Within r2SCAN, the (11-20) surface of BaCaCu2Si2 (space group P-3m1) (8.2 Å film) is found to have an E_surf of 1.00 J/m^2.
Within HSE06, Ta6V7(10-11) surface (space group R-3m, #166) (12.8-Å-thick slab) (remark: doubtful: it includes the strain energy of another functional's geometry) is found to have an E_surf of 2.94 J/m^2.
Within PET-MAD-S 1.6 (machine-learned potential), B8 MgTe(11-20) surface (8.4-Å-thick slab) is found to have an E_surf of 0.22 J/m^2.
Within vdW-DF-C09, As2In3P(100) surface (space group Imm2, #44) (8.5-Å-thick slab) (remark: doubtful: it includes the strain energy of another functional's geometry) is found to have an E_surf of 0.69 J/m^2.
AuRu2Y3(110) surface (space group P4/mmm, #123) (4.8-Å-thick slab) was studied in SevenNet-l3i5 (machine-learned potential), where its E_surf equals 0.86 J/m^2.
Within PET-OMat-S (machine-learned potential), the (100) surface of rutile CrO2 (space group P42/mnm) (11.0 Å film) is found to have an E_surf of 1.21 J/m^2.
RhSbZn(110) surface (space group F-43m, #216) (17.1-Å-thick slab) was studied in r2SCAN+D3(BJ), where its E_surf equals 1.32 J/m^2.
CoRu2Sc3(010) surface (space group Cmmm, #65) (6.6-Å-thick slab) was studied in r2SCAN, where its E_surf equals 2.20 J/m^2.
Within optB88-vdW, NbRu3(100) surface (space group I4/mmm, #139) (5.8-Å-thick slab) (remark: doubtful: it includes the strain energy of another functional's geometry) is found to have an E_surf of 2.88 J/m^2.
Within r2SCAN, Br6CdCsY(11-20) surface (space group P312, #149) (3.6-Å-thick slab) is found to have an E_surf of 0.16 J/m^2.
Cd3Hg2S2Te3(010) surface (space group Cm, #8) (6.6-Å-thick slab) was studied in PET-OMat-S (machine-learned potential), where its E_surf equals 0.18 J/m^2.
B3IrNb(001) surface (space group Cmcm, #63) (4.7-Å-thick slab) was studied in r2SCAN, where its E_surf equals 2.70 J/m^2.
Within HISS+SOC, Bi2Se2Te(100) surface (space group Immm, #71) (10.6-Å-thick slab) (remark: doubtful: it includes the strain energy of another functional's geometry) is found to have an E_surf of 0.30 J/m^2.
Within r2SCAN+rVV10, Au2NiPdSn6(010) surface (space group P21/c, #14) (12.8-Å-thick slab) is found to have an E_surf of 0.85 J/m^2.
BaCuGeSr(11-20) surface (space group R3m, #160) (6.5-Å-thick slab) was studied in r2SCAN, where its E_surf equals 0.60 J/m^2.
Within PBEsol, In3N5Sc2(11-20) surface (space group R3m, #160) (5.2-Å-thick slab) is found to have an E_surf of 1.57 J/m^2.
Within r2SCAN, Mn2NbZr(110) surface (space group P4/mmm, #123) (6.5-Å-thick slab) (remark: doubtful: it includes the strain energy of another functional's geometry) is found to have an E_surf of 1.72 J/m^2.
CuMg2Sc2(110) surface (space group I4/mmm, #139) (4.6-Å-thick slab) was studied in HSE06 (remark: doubtful: it includes the strain energy of another functional's geometry), where its E_surf equals 1.09 J/m^2.
Within PBEsol, O4TiZr(100) surface (space group P-421m, #113) (4.7-Å-thick slab) is found to have an E_surf of 0.92 J/m^2.
Within PBEsol, Ba4Bi2S(110) surface (space group C2/m, #12) (8.9-Å-thick slab) is found to have an E_surf of 0.42 J/m^2.
Within PBEsol, the (100) surface of SrCrNiP2 (space group I-4m2) (7.6 Å film) (remark: doubtful) is found to have an E_surf of 1.58 J/m^2.
The (11-20) surface of YNi4ZnSn2 (space group R-3m) (4.2 Å film) was studied in HISS (remark: doubtful: it includes the strain energy of another functional's geometry), where its E_surf equals 1.42 J/m^2.
KNO2(010) surface (space group P21/c, #14) (4.8-Å-thick slab) was studied in PBEsol, where its E_surf equals 0.20 J/m^2.
Nb4W3(0001) surface (space group R-3m, #166) (6.5-Å-thick slab) was studied in r2SCAN, where its E_surf equals 3.57 J/m^2.